PBEsol on HSE06 geometries predicts that the tin-beryllium pair (Sn_Ga–Be_Ga) in β-gallium oxide (charge +1, spin 1/2, on the Ga site with 4 O at a mean 1.84 Å and the Ga site with 6 O at a mean 2.00 Å, about Cs symmetry, nucleus: Ga with 4 O at 1.83 to 1.88 Å, 3.36 Å from the atom with the most spin, mean of 2 alike) has a ⁶⁹Ga nuclear quadrupole coupling eQV_zz/h of 20.3 MHz and a spin-up minus spin-down electron count in the atom's Voronoi cell of 0.000 electrons.
r2SCAN on HSE06 geometries gives the beryllium-phosphorus pair (Be_i–P_N) in wurtzite gallium nitride (charge +1, spin 1/2, about Cs symmetry, nucleus: Ga with 4 N at 1.93 to 1.97 Å, 3.88 Å from the atom with the most spin) (remark: this charge is never the stable one) a ⁶⁹Ga nuclear quadrupole coupling eQV_zz/h of 9.19 MHz and a spin-up minus spin-down electron count in the atom's Voronoi cell of 0.006 electrons.